Computed values

WNb2Si3C6 [P3m1], uniaxially strained by -1% along [1-100] / r²SCAN / unit-cell parameter a 3.163 angstrom / lattice constant c 16.43 angstrom / crystal density 6.096 g/cm3 / average nearest-neighbor distance ⟨dNN⟩ 1.949 angstrom / shortest Si–X distance (X in the first shell) 1.902 angstrom / maximum first-shell bond length around silicon 1.928 angstrom